{"compound": "UMoC2", "space_group": "Pnma", "system": "(001) surface, 5.5 Å film", "method": "LDA+SOC", "E_vac − E_F [eV]": 5.01}
{"compound": "InGa2P2Sb", "space_group": "Cm", "system": "(010) surface, 6.2 Å film", "method": "vdW-DF", "valence band maximum below the vacuum level [eV]": 5.07}
{"compound": "C1 Si8 Sn1(010)", "space_group": "Cm", "system": "5.6 Å film", "method": "r2SCAN meta-GGA", "surface energy γ [J/m^2]": 1.28}
{"compound": "Mo2Ru3Ni", "space_group": "P3m1", "system": "(11-20) surface, 5.4 Å film", "method": "DFT (PBEsol)", "surface energy γ [J/m^2]": 3.06}